Within DD-r2SCANH with spin-orbit coupling, Li3TeF (Pm-3m, No. 221) is found to have an excess of the least direct gap over the band gap by DD-r2SCANH of 0.00 eV.

Li2MgSiSe4 (I-4, No. 82) was studied in r2SCAN+rVV10, where its formation energy equals -1.12 eV per atom.

NaSrFe2O6 (Fm-3m, No. 225) was studied in r²SCAN, where its largest atomic moment equals 2.94 μB, its magnetisation equals 0.86 T, its size of the spin polarisation at Fermi level equals 47 % and its lead of parallel spins over the best other order equals 64.5 meV per magnetic atom.

Within HSE, RbC2O2 (C2/m, No. 12) is found to have a calculated least direct gap of 4.31 eV.